Task: estimate the r2SCAN-L result for cubic AlYLaMg [F-43m].
Answer: average volume per atom 26.7 Å³/atom

Q: What does PET-MAD-S 1.6 (machine-learned potential) give for AgGaSiSe4 [I-4]?
A: The GH is 19.81 GPa, the VRH-averaged elastic modulus E is 50.36 GPa, the C11 is 52.96 GPa, the C12 is 21.17 GPa, the C13 is 32.04 GPa and the C33 is 57.44 GPa.

Task: estimate the LDA result for rhombohedral InYO3 [R3c].
Answer: effective mass of electrons 0.39 m0

Task: estimate the r²SCAN result for hexagonal Zr4SbC2As [P-6m2].
Answer: resistivity ρ at 300 K 83.8 μΩ·cm